Calculations on In3Au2Sb5 (C2/m) with r²SCAN yield a volume per atom of 26.1 A^3/atom.

Calculations on tetragonal AsF5Fr2O (#107) with PBEsol yield a volume per atom of 21.5 A^3/atom.

With GAM, we obtain for monoclinic Al4GaInSb6 (#8) a volume per atom of 32.1 A^3/atom.

Calculations on HfNb2VN4 (P3m1) with PET-OMat-S (machine-learned potential) yield a volume per atom of 10.5 A^3/atom.

With PBEsol, we obtain for orthorhombic BiIn2Se (#70) a volume per atom of 27.2 A^3/atom.

Calculations on monoclinic FeSSe (#14) with r²SCAN yield a volume per atom of 14.9 A^3/atom.

Calculations on Ti2NbMn3 (P4/mmm) with PBEsol yield a volume per atom of 13.1 A^3/atom.

With r²SCAN, we obtain for orthorhombic Al2GaInN5Sc (#20) a volume per atom of 12.3 A^3/atom.

With SOGGA, we obtain for monoclinic Sb3W2 (#12) a volume per atom of 20.6 A^3/atom.

With PET-MAD-S 1.6+D3(BJ) (machine-learned potential), we obtain for Cu2Al2TeSeS2 (P1) a volume per atom of 20.8 A^3/atom.

With PET-OMat-S (machine-learned potential), we obtain for orthorhombic Co2Y2Zr (#71) a volume per atom of 20.5 A^3/atom.

With HSE06, we obtain for tetragonal Ca2SSe3Sn2 (#139) a volume per atom of 26.1 A^3/atom.

With PBEsol, we obtain for Au8CuIn2 (Immm) a volume per atom of 18.0 A^3/atom.

Calculations on orthorhombic AgCuZn2 (#74) with r²SCAN yield a volume per atom of 14.1 A^3/atom.

With r²SCAN+D3(BJ)-ATM, we obtain for tetragonal AlInN4Sc2 (#123) a volume per atom of 11.0 A^3/atom.

Calculations on NbIr4Al5 (P4/mmm) with r²SCAN yield a volume per atom of 14.0 A^3/atom.

With PET-OMAD-S (machine-learned potential), we obtain for tetragonal Au4Ta (#139) a volume per atom of 17.0 A^3/atom.

Calculations on In2GaAlTe4 (I-42m) with r²SCAN yield a volume per atom of 31.1 A^3/atom.

With MACE-MPA-0 (machine-learned potential), we obtain for tetragonal Br2Cl4K2Mn (#139) a volume per atom of 29.2 A^3/atom.

With AM05, we obtain for rhombohedral Cu3Li (#166) a volume per atom of 11.5 A^3/atom.

With PBEsol, we obtain for La2Ni4AuSb3 (P-4m2) a volume per atom of 19.2 A^3/atom.

Calculations on monoclinic Ba2Bi4CaLi4Sr (#12) with LDA yield a volume per atom of 28.2 A^3/atom.

With SevenNet-l3i5 (machine-learned potential), we obtain for tetragonal AsBe2PSr (#107) a volume per atom of 17.8 A^3/atom.

With r²SCAN, we obtain for CoNi2Al2 (I4/mmm) a volume per atom of 11.3 A^3/atom.